crystal & system & functional & remark & estimated asymptotic outward kinetic energy of HfBrO(OH) for an initial recoil energy of 12.56 eV [eV] & estimated asymptotic outward kinetic energy of HfBrO(OH) for an initial recoil energy of 17.96 eV [eV] & estimated asymptotic outward kinetic energy of HfBrO(OH) for an initial recoil energy of 29.93 eV [eV] \\
\hline
hydroxylated monoclinic HfO2(001), with 7.6 bridging OH per nm², then modified (OH replaced by Br: 3.8 per nm²) & recoil ejection of HfBr from the surface, HfBr with its shared ligands kicked outward normal to the surface, its Hf bonded to 5 surface O atoms and its Br atoms making 1 bonds to surface Hf, Hf 2.60 Å under the uppermost atom, 1.06 nm², 0 K & r²SCAN molecular dynamics & not checked against measurements & 0.19 & 5.80 & 17.09 \\